tetragonal PtTe(1 0 1) surface (No. 131), 10.2 Å slab; r2SCAN+SOC (remark: doubtful: it includes the strain energy of another functional's geometry); surface energy 0.6 J/m²
trigonal Ti3Pd4In2(0001) surface (No. 164), 8.5 Å slab; LDA (remark: doubtful); largest spin moment on one atom 0.000 μB